We ran HSE06 ΔSCF on r²SCAN+rVV10 geometries on a surface F atom (bonded to Al; 0.1 Å below the adsorbate-free surface's top heavy atom) beside intact adsorbed TiCl4 on amorphous Al2O3 with 7.2 F atoms/nm² (coverage 0.90 per nm²) (remark: its lab check passed, but had no case like this; one small patch, and a learned potential made the glass; the surface is metastable, as it has a lower form; partly dissociated, with a bond stretched by over 18%; a bond of the surface opens) and found that its core-level F 1s binding energy (from the vacuum level of the adsorbate-free surface, calibrated to one measured line) is 691.51 eV.